Calculated properties

Formula; Space group; Case; Theory; Result
Y₈C₄Bi(110) surface; C2/m; 3.5 Å thick film; optB88-vdW; density of states within about 0.2 eV of the Fermi level 0.821 states/eV per atom
Mg₃Y₃PtPd₂(101̄0) surface; P6̄2m; 19.0 Å thick film; PBEsol; density of states within about 0.2 eV of the Fermi level 0.785 states/eV per atom
PdCu₅Zn₆(010) surface; Cmmm; 17.2 Å thick film; PBEsol; density of states within about 0.2 eV of the Fermi level 0.320 states/eV per atom
PrTlTe2; R-3m; -; PBEsol+U; "density of states within about 0.2 eV of the Fermi level 1.345 states/eV per atom; mean Fermi velocity 1.469 10⁵ m/s; spin polarisation near the Fermi level 83.39 %; largest spin moment on one atom 2.243 μB"